Computed values

Task: estimate the RPBE//r²SCAN+rVV10 result for the reaction Al* + 3 F* + 2 CH4(g) → Al vacancy + AlF(CH3)2(g) + 2 HF(g) at a top Al atom (originally bonded to 2 O and 2 F) on a-Al2O3 with 7.2 F/nm² (A = 1.11 nm² per surface cell) (remark: r2SCAN+rVV10 missed its lab check on which materials etch; one patch of a glass that a learned potential made; the surface is metastable, as it has a lower form).
Answer: overall reaction energy per atom removed 5.30 eV

Q: What does HSE06-D3(BJ)//r²SCAN+rVV10 give for the etch reaction HfF4(s) + 2 HNMe2(g) → HfF2(NMe2)2(g) + 2 HF(g) of HfF4 bulk in C2/c (remark: only r2SCAN+rVV10 has a lab check's verdict)?
A: The overall reaction energy per atom removed is 4.52 eV.

Q: What does rev-vdW-DF2//r²SCAN+rVV10 give for the reaction Hf* + 4 F* + 3 Zn(C2H5)2(g) → Hf vacancy + HfF(C2H5)3(g) + 3 ZnF(C2H5)(g) at a top Hf atom (originally bonded to 5 F and 1 O) on a-HfO2 with 6.7 F/nm² (A = 1.19 nm² per surface cell) (remark: r2SCAN+rVV10 missed its lab check on which materials etch; one patch of a glass that a learned potential made; the surface is metastable, as it has a lower form)?
A: The overall reaction energy per atom removed is 6.89 eV.

Task: estimate the r²SCAN+rVV10 result for the reaction Al* + 3 F* + HBr(g) → AlF2Br(g) + HF(g) at the added Al atom (originally bonded to 5 F) on AlF3/α-AlF3(01-12) with one AlF3 unit added (A = 1.92 nm² per surface cell) (remark: this method missed its lab check on which materials etch).
Answer: overall reaction energy per atom removed 3.73 eV

Q: What does r²SCAN+rVV10 give for the reaction Ga* + 3 F* + 2 Hacnac(g) → Ga vacancy + GaF(acnac)2(g) + 2 HF(g) (acnac = 4-iminopent-2-en-2-olate) at a top Ga atom (originally bonded to 3 F and 2 O) on fluorinated β-Ga2O3 (010) surface with an F coverage of 11.6 nm⁻² (A = 1.37 nm² per surface cell) (remark: this method missed its lab check on which materials etch; the surface is metastable, as it has a lower form)?
A: The overall reaction energy per atom removed is 3.75 eV.